Computed values

According to transition-state theory on optB88-vdW//r2SCAN+rVV10, the reaction O-H* + CoCp2 → O-Co(C5H5)* + CpH (CoCp2 = bis(cyclopentadienyl)cobalt) at a full inhibitor layer of bis(dimethylamino)dimethylsilane (bound by SiMe2(NMe2)2 + H* → SiC4H12N* + C2H7N; 0.7 per nm²) on methylated amorphous SiO$_{2}$ with 2.8 Si-CH$_{3}$/nm² and 1.4 OH/nm² (model of SiOCH) (at a gas pressure of 10 Pa, in a 1.45 nm² simulation cell) (remark: not checked against measurements; one patch of a glass that a learned potential made; the slab may have a lower form; with estimated vibrations) has an E$_{a}$ for desorption of the gaseous product (Arrhenius, 250 °C) of 1.21 eV and a 250 °C desorption rate constant of the gaseous product, as log10(k/s⁻¹) of 7.5.

According to transition-state theory on optB88-vdW//r2SCAN+rVV10, the reaction F* + BuSH → SBu* + HF (BuSH = butanethiol) on amorphous Si3N4 with 4.3 F and 4.3 NH per nm² (1.16 nm² cell, gas at 10 Pa) (remark: not checked against measurements; its edge-sharing tetrahedra may be unusually reactive; one patch of a glass that a learned potential made; the slab has a lower form) has an E$_{a}$ for desorption of the gaseous product (Arrhenius, 250 °C) of 0.37 eV and a 250 °C desorption rate constant of the gaseous product, as log10(k/s⁻¹) of 11.4.